First-principles data

1. InAl5 (P4/mmm), (110) surface, 6.3 Å film: HSE03 (remark: doubtful: it includes the strain energy of another functional's geometry) E<sub>surf</sub> 0.70 J m⁻²
2. fluorite NpO<sub>2</sub>, (110) facet, 7.5 Å slab: HISS (remark: doubtful: it includes the strain energy of another functional's geometry) E<sub>surf</sub> 1.42 J m⁻²
3. Co<sub>5</sub>Pt<sub>4</sub>Ni<sub>4</sub> intermetallic (I4/m), (100) facet, 9.2 Å slab: DFT-PBEsol E<sub>surf</sub> 2.55 J m⁻²
4. Sc<sub>6</sub>Te<sub>3</sub>SeS<sub>2</sub> (C2/m), (010) facet, 5.8 Å slab: PET-OMat-S (machine-learned potential) E<sub>surf</sub> 0.84 J m⁻²
5. WPd<sub>12</sub> intermetallic (Im-3), (001) facet, 11.0 Å slab: EAM (force field) E<sub>surf</sub> 1.75 J m⁻²
6. LaCuS2 (P3m1), (11-20) surface, 10.1 Å film: hybrid DFT (HSE06) E<sub>surf</sub> 0.51 J m⁻²
7. GaAl2N3 (Cc), (010) surface, 9.4 Å film: DFT (r2SCAN) E<sub>surf</sub> 2.28 J m⁻²
8. AgAsO<sub>3</sub> (R-3), (11-20) facet, 9.8 Å slab: DFT (r2SCAN) (remark: doubtful: it includes the strain energy of another functional's geometry) E<sub>surf</sub> 0.57 J m⁻²